{"formula": "Y3ScGeBiTe2", "sg": "Pm", "xc": "r²SCAN+SOC", "formation energy [eV/atom]": -1.32}
{"formula": "Hg3S2Se", "sg": "P-4m2", "xc": "r²SCAN", "remark": "doubtful: two programs disagree under PBEsol", "formation energy [eV/atom]": -0.21}
{"formula": "ordered Ge0.25Si0.75", "sg": "P-4m2", "xc": "SCAN+rVV10", "formation energy [eV/atom]": 0.01}
{"formula": "In2B2As3P", "sg": "Fmm2", "xc": "BEEF-vdW", "remark": "doubtful: it includes the strain energy of another functional's geometry", "formation energy [eV/atom]": 0.20}
{"formula": "CsPbCO3F", "sg": "P-6m2", "xc": "SevenNet-0+D3(BJ) (machine-learned potential)", "formation energy [eV/atom]": -1.88}
{"formula": "MoPt3Se5Te3", "sg": "P3m1", "xc": "vdW-DF-cx", "remark": "doubtful: it includes the strain energy of another functional's geometry", "formation energy [eV/atom]": -0.21}
{"formula": "Ru2P2SeS", "sg": "P-1", "case": "P-1 order with 64% unlike pairs", "xc": "HSE", "formation energy [eV/atom]": -0.70}
{"formula": "CaIn2Pb", "sg": "P4/mmm", "xc": "PET-MAD-S 1.6 (machine-learned potential)", "formation energy [eV/atom]": -0.39}